DFT results

HSE06 fit to orders gives the magnesium nickel oxide Mg3NiO4 (#221) (transition: Néel) a MFA antiferromagnetic ordering temperature T_N by total-energy mapping with the HSE06 hybrid functional of 481 K, a Curie-Weiss temperature from HSE06 energy mapping of -546 K, a HSE06 spin-wave bandwidth from exchange constants fitted to magnetic orderings of 123 meV and a spin-wave speed c from a spin model fitted to HSE06 energies of magnetic orderings of 45.0 km/s.